Computed values

BaN₄O₂SrW₂ (space group Pc) by r2SCANh (remark: without LO-TO splitting) → maximum zone-center phonon frequency (no LO-TO splitting) 1046 cm-1
Be₄ErIr (space group F4̄3m) by HSE06 (remark: 4f levels left out) → calculated Eg^dir 1.17 eV
CF₆O (space group Imm2) by the Bethe-Salpeter equation for an X-ray absorption spectrum (on r2SCAN's bands) → BSE absorption cross-section at the first O K-edge peak 10.67 Mb
Fe₂Ga (space group P3̄m1) by r2SCAN → largest local moment 2.62 μB, μ_0M_s 1.57 T, modulus of the electron spin polarization P(EF) 21 %, ferromagnetic stabilization energy relative to the lowest competing magnetic order 116 meV per magnetic atom
MnO₂Tl (space group P1̄) by r2SCAN+U → elastic shear modulus 12 GPa, Young's modulus 32 GPa
CaSn₄Te₅ (space group Imm2) by HSE06 → calculated electronic band gap 0.55 eV
CdCu₄O₈Zn (space group I4̄) by r2SCAN → bulk modulus K 151 GPa
HfNb4Mo (space group Pmma), (101) surface by r2SCAN → work function φ 3.79 eV